First-principles data

PET-MAD-S 1.6 (machine-learned potential) gives Al1 As6 Ga2 In3 [P3m1, No. 156] a B0 of 61 GPa.
SevenNet-l3i5 (machine-learned potential) predicts that Ba1 Eu4 Li1 [P4/mmm, No. 123] has a C44 of 8.54 GPa, a Voigt-Reuss-Hill Poisson ratio ν_VRH of 0.248, an aggregate compressional wave velocity VP of 1.903 km/s, a shear sound speed (polycrystalline) of 1.101 km/s and a Debye temperature ΘD from the average sound velocity of 102.6 K.
HSE gives Au1 V1 [P21/m, No. 11] a ΔHf of -0.01 eV atom⁻¹.
GGA-PBEsol gives Cs3 F1 O4 Te1 [P-43m, No. 215] ((111) in-plane biaxial strain of +3%) a calculated minimum direct energy gap of 3.132 eV.
PBEsol+DMFT gives Co4N [Pm-3m] a largest screened d-shell local moment in the paramagnetic phase of 1.724 Bohr magnetons and a largest equal-time local magnetic moment of any d shell of 1.915 Bohr magnetons.
PET-MAD-S 1.6 (machine-learned potential) gives In3GaP4 [Pmm2] an orientation-averaged phonon thermal conductivity at 300 K of 37.75 W m-1 K-1 and an orientation-averaged phonon thermal conductivity at 300 K for isotopically pure material of 38.33 W m-1 K-1.
DFT-LDA gives Ag5 Ni1 [Cmmm, No. 65] ((001) in-plane biaxial strain of -0.75%) a DOS near EF (about ±0.2 eV) of 0.402 states/eV per atom.
r²SCAN gives Cu1 Ru1 Ti4 [P4/mmm, No. 123] (fixed Ti4RuAg cell) a mean nearest-neighbour distance of 2.729 Å and an average distance from the Cu site to its 12 nearest neighbors of 2.873 Å.
GGA-PBEsol gives Bi2 Ni1 Pd8 Pt1 [C2/m, No. 12] a DOS near EF (about ±0.4 eV) of 0.887 states/eV per atom, an arithmetic mean of the Voigt and Reuss shear moduli of 38.22 GPa, a VRH Young's modulus of 106.9 GPa, a highest phonon frequency at q = 0 for the cell used in the calculation of 202.6 cm-1, an energy relative to the composition-weighted average of PtPd4Bi and NiPd4Bi in their C2/m forms of -0.937 meV per atom and a Voigt-Reuss-Hill Poisson ratio ν_VRH of 0.398.
r²SCAN+D4 predicts that Cd1 K2 S1 Te2 Zn1 [Cm, No. 8] has an orientationally averaged electronic relative permittivity εr,∞ of 5.227 and a n∞ (orientational average) of 2.286.
r²SCAN+SOC predicts that In5 N2 P1 Sb2 [Imm2, No. 44] has a DOS near EF (about ±0.4 eV) of 0.119 states/eV per atom.
GGA-PBEsol predicts that Ag2 Mg1 S2 Se2 Si1 [Pc, No. 7] (remark: doubtful) has an orientationally averaged electronic relative permittivity εr,∞ of 6.712 and a n∞ (orientational average) of 2.591.
MS-PBEl gives Al1 Nb3 Sn1 W3 [R3, No. 146] a calculated band gap of 0.00 eV.
rVV10 predicts that As1 Li1 Sn1 [R-3m, No. 166] has a ΔHf of -0.39 eV atom⁻¹.
r²SCAN predicts that ordered PbSi0.25Ge0.75 [P3m1, No. 156] ((10-10) in-plane biaxial strain of -1.5%) (remark: without LO-TO splitting) has a highest optical phonon frequency at Γ of 341 cm-1.
PET-OMat-S (machine-learned potential) predicts that ordered Sc0.5Ga0.5N [C2/m, No. 12] has a volume per atom of 10.8 Å^3/atom.